Calculated properties

TiMgK₂Si₂ (space group P4̄m2, tetragonal) | HSE | calculated minimum direct energy gap: 1.07 eV